Calculated properties

r2SCAN run on I1 K1 O6 Rh1 (space group P312) finished: energy of formation = -0.83 eV/atom
r2SCAN run on C3 Mn2 U2 (space group C2/m) finished: energy of formation = -0.23 eV/atom
r2SCAN run on Na4CuMo3O12 (space group P-1) finished: energy of formation = -2.06 eV/atom
r2SCAN run on Al1 In1 Y1 (space group P-6m2) finished: energy of formation = -0.53 eV/atom
r2SCAN+U run on Cl1 Cu1 H6 N1 O6 Se2 (space group Pnma) finished: energy of formation = -0.84 eV/atom
r2SCAN run on Hf3 Sn2 Zr2 (space group C2/m) finished: energy of formation = -0.34 eV/atom
r2SCAN+rVV10 run on C7H12ClO6P (space group P-1) finished: energy of formation = -0.56 eV/atom
r2SCAN+U run on K2 O7 Pu1 Ta2 (space group I4/mmm) finished: energy of formation = -3.01 eV/atom
r2SCAN run on Pt5AgAs (space group P4/mmm) finished: energy of formation = -0.11 eV/atom
r2SCAN run on As2 Li1 Pa1 Pd2 (space group P-3m1) finished: energy of formation = -0.88 eV/atom
r2SCAN run on Hf2 Mn1 Rh1 (space group P4/mmm) finished: energy of formation = -0.49 eV/atom
r2SCAN+rVV10 run on CeYH2Br4 (space group P-6m2) finished: energy of formation = -1.74 eV/atom
r2SCAN+rVV10 run on C6 F8 N3 S2 (space group P-1) finished: energy of formation = -0.77 eV/atom
r2SCAN run on NpPuO6Br2 (space group C2/m) finished: energy of formation = -2.18 eV/atom
r2SCAN run on Na2 O8 P2 Th1 (space group C2/c) finished: energy of formation = -2.90 eV/atom
r2SCAN run on Al4 Ni2 Pd1 Ru1 (space group R-3m) finished: energy of formation = -0.73 eV/atom
r2SCAN run on Ag2 F8 Sn1 (space group C2/m) finished: energy of formation = -1.91 eV/atom
r2SCAN run on Au1 Cu6 Pd5 (space group Cmmm) finished: energy of formation = -0.14 eV/atom
r2SCAN run on Ca1 Cu2 Ga2 (space group I4/mmm) finished: energy of formation = -0.30 eV/atom
r2SCAN run on Ca1 Cu1 O2 (space group P2_1/m) finished: energy of formation = -1.91 eV/atom
r2SCAN run on Mg1 Se8 Ta4 (space group P6_3/mmc) finished: energy of formation = -1.04 eV/atom
r2SCAN+rVV10 run on Fr2 Ga1 Na1 P2 (space group Ibam) finished: energy of formation = -0.58 eV/atom
r2SCAN+rVV10 run on Bi1 P1 Se4 (space group C2/c) finished: energy of formation = -0.12 eV/atom
r2SCAN run on Au3 Ba2 (space group R-3m) finished: energy of formation = -0.79 eV/atom